Calculated properties

compound  theory  result
BeO(101̄0)/hexagonal GaN(101̄0)  r2SCAN+rVV10  work of separation 0.866 J/m²; interface dipole -0.214 eV
Pnma YAlO3(001) on Pnma ScAlO3(001), fit 2  r2SCAN+rVV10  work of separation 4.01 J/m²; shortest distance across 1.87 Å; interface dipole -0.423 eV